Simulation summary

Cu1 Pd1 Y1 Zn1 (No. 160) / r²SCAN / states at the Fermi level per eV per atom of its element (Y 4d): 0.88 / states at the Fermi level per eV per atom of its element (Pd 4d): 0.15 / states at the Fermi level per eV per atom of its element (Cu 3d): 0.076 / states at the Fermi level per eV per atom of its element (Zn 3d): 0.010
SrRh2Zn3 (P6/mmm) / r²SCAN / states at the Fermi level per eV per atom of its element (Sr 4d): 0.15 / states at the Fermi level per eV per atom of its element (Rh 4d): 0.34 / states at the Fermi level per eV per atom of its element (Zn 3d): 0.007
Al1 O4 Rh1 (No. 109) / r²SCAN / states at the Fermi level per eV per atom of its element (Al 3p): 0.005 / states at the Fermi level per eV per atom of its element (Rh 4d): 0.34 / states at the Fermi level per eV per atom of its element (O 2p): 0.13
Al9 Ca2 Fe3 (No. 15) / r²SCAN / states at the Fermi level per eV per atom of its element (Ca 3d): 0.39 / states at the Fermi level per eV per atom of its element (Fe 3d): 1.08 / states at the Fermi level per eV per atom of its element (Al 3p): 0.21